We ran ωB97X-D3(BJ) on the reactant complex of the gas-phase protolysis Rh(hfac)(CO)2 + (CH3)3CNH2 → Rh((CH3)3CNH)(CO)2 + Hhfac (singlet; Hhfac: hexafluoroacetylacetone (enol), hfac: hexafluoroacetylacetonate) and found that its Rh-O distance (bond that the reaction breaks) is 2.05 Å, its Rh-O Mayer bond order (bond that the reaction breaks) is 0.31, its H-N distance (bond that the reaction breaks) is 1.03 Å, its H-N Mayer bond order (bond that the reaction breaks) is 0.93, its Rh-N distance (bond that the reaction forms) is 2.12 Å and its Rh-N Mayer bond order (bond that the reaction forms) is 0.46.